ωB97M-V//ωB97X-D3(BJ) predicts that gaseous IrH(chd) (name: (1,3-cyclohexadiene)hydridoiridium) has a weight of Ir-centered 5d orbitals in the relaxed anion's excess-electron orbital of 51 %, a weight of C-centered 2p orbitals in the relaxed anion's excess-electron orbital of 35 %, a weight of the relaxed anion's excess-electron orbital outside the span of the occupied free-atom shells of 11 % and an rms radius of the anion orbital holding the extra electron after geometry relaxation of 1.9 Å. ωB97M-V//ωB97X-D3(BJ) predicts that gaseous IrBr2 (name: iridium dibromide) has a weight of Ir-centered 5d orbitals in the relaxed anion's excess-electron orbital of 92 %, a weight of Br-centered 4p orbitals in the relaxed anion's excess-electron orbital of 7 % and an rms radius of the anion orbital holding the extra electron after geometry relaxation of 1.3 Å. ωB97M-V//ωB97X-D3(BJ) gives gaseous IrF2Cl2 (name: dichlorodifluoroiridium) a weight of Ir-centered 5d orbitals in the relaxed anion's excess-electron orbital of 63 %, a weight of Cl-centered 3p orbitals in the relaxed anion's excess-electron orbital of 36 % and an rms radius of the anion orbital holding the extra electron after geometry relaxation of 1.8 Å. ωB97M-V//ωB97X-D3(BJ) gives gaseous IrI3 (name: iridium triiodide) (remark: a ground state's spin is unsure) a weight of Ir-centered 5d orbitals in the relaxed anion's excess-electron orbital of 77 %, a weight of I-centered 5p orbitals in the relaxed anion's excess-electron orbital of 22 % and an rms radius of the anion orbital holding the extra electron after geometry relaxation of 1.7 Å.